Simulation summary

At the optB88-vdW//rev-vdW-DF2 level, the reaction Ru(EtCp)2(g) + 14 NH3(g) → Ru(s) + 14 HCN(g) + 23 H2(g) (remark: this method missed its lab check, putting depositions too far uphill) shows a reaction energy (electronic) of 29.25 eV, a reaction free energy at 200 °C with each gas at 1 bar of 9.71 eV, a reaction free energy at 300 °C with each gas at 1 bar of 6.76 eV and a reaction free energy at 400 °C with each gas at 1 bar of 3.74 eV.

At the r2SCAN+rVV10//rev-vdW-DF2 level, the reaction Mo(CH2CHCH2)Cp(CO)2(g) + 3/2 (CH3)2NNH2(g) → Mo(s) + 13/6 CH3CHCH2(g) + 3/2 CH3NCH2(g) + 3/2 HCN(g) + 2 CO(g) (remark: this method missed its lab check, putting depositions too far uphill) shows a reaction energy (electronic) of 3.89 eV, a reaction free energy at 200 °C with each gas at 1 bar of -0.35 eV, a reaction free energy at 300 °C with each gas at 1 bar of -1.14 eV and a reaction free energy at 400 °C with each gas at 1 bar of -1.93 eV.